First-principles data

amorphous Al2O3 with 7.2 F per nm², reaction F* + SiMe3(NMe2) → NMe2* + SiMe3F (SiMe3(NMe2) = (dimethylamino)trimethylsilane), 1.11 nm² cell, gas at 10 Pa | transition-state theory on optB88-vdW//r2SCAN+rVV10 (remark: not checked against measurements; one patch of a glass that a learned potential made; other bonds change too; the slab has a lower form) | activation energy from the local Arrhenius slope for gaseous product desorption at 250 °C 0.99 eV | log10[k_des(product) (s⁻¹)] at 250 °C 7.1
perovskite CaTiO3 supercell of 8 formula units with 1 Ti replaced by Al and another 1 by Ta, lowest arrangement found, stress-free, space group P-1, pseudocubic axes a ≤ b ≤ c, single domain at 0 K and fixed strain | r2SCAN+rVV10 with PBEsol's Born charges and ε∞ (remark: this method missed its lab check; functionals disagree over twofold along one direction; r2SCAN+rVV10 overestimates undoped CaTiO3's permittivity) | lowest principal value of the static dielectric constant κ 123 | intermediate principal value of the static permittivity tensor 167 | static dielectric constant κ along the highest-permittivity principal axis 208